Calculated properties

HSE06 on r2SCAN geometries gives Au_Ga substitutional defect in the Ga core of a 60° full dislocation in gallium monoarsenide (F-43m) (Burgers vector 1/2⟨110⟩, line along ⟨110⟩, glide plane (111), core structure: glide set, with a 5/7 ring and a single period, one defect per 16.0 Å of line) (remark: the same calculation in r2SCAN missed its lab check in Si; includes the potential of a charged line, which depends on the cell) a binding energy to the dislocation (positive if they attract, Fermi level 0.17 eV above the valence band) of 1.80 eV and a binding energy to the dislocation (positive if they attract, Fermi level 1.08 eV above the valence band) of 1.60 eV.
DFT (r2SCAN) gives Pd on Si's site at the 30° Shockley partial in Si (Fd-3m) (Burgers vector 1/6⟨112⟩, line along ⟨110⟩, glide plane (111), core structure: glide set, with its core atoms paired along the line, one defect per 15.4 Å of line) (remark: this method missed its lab check) a binding energy to the dislocation (positive if they attract, charge 0) of 1.19 eV and a binding energy to the dislocation (positive if they attract, charge -1) of 1.31 eV.
DFT (r2SCAN) gives Ta on Si's site at the Si core of the basal 90° Shockley partial in SiC (P63mc) (4H polytype, Burgers vector 1/3⟨1-100⟩, line along ⟨11-20⟩, glide plane (0001), core structure: glide set, with the single-period reconstruction, one defect per 12.3 Å of line) (remark: this method missed its lab check in Si) a binding energy to the dislocation (positive if they attract, charge +1) of 0.83 eV and a binding energy to the dislocation (positive if they attract, charge 0) of 1.41 eV.
HSE06 on r2SCAN geometries gives Be on In's site at the P core of the Lomer edge dislocation in InP (F-43m) (Burgers vector 1/2⟨110⟩, line along ⟨110⟩, glide plane (001), core structure: 5/7 ring, one defect per 16.7 Å of line) (remark: the same calculation in r2SCAN missed its lab check in Si; includes the potential of a charged line, which depends on the cell; the crystal between the cell's cores is strongly sheared) a binding energy to the dislocation (positive if they attract, Fermi level 0.44 eV above the valence band) of 0.94 eV and a binding energy to the dislocation (positive if they attract, Fermi level 0.91 eV above the valence band) of 0.94 eV.